Computed values

According to r2SCAN, neutral antisite scandium on the gold sublattice (8-fold site) in Au4 Rh1 Sc5 (space group P4/mmm, No. 123) (40-site supercell) has a mean outward displacement of first-shell atoms from the defect site of 0.110 Å and a maximum atomic displacement in the host lattice of 0.376 Å.